{"compound": "Ba2IrCuO6", "space_group": "Fm-3m", "method": "LDA", "formation energy [eV/atom]": -1.95}
{"compound": "SnCd₂GeS₆", "space_group": "R3, rhombohedral", "method": "rev-vdW-DF2", "formation energy [eV/atom]": -0.47}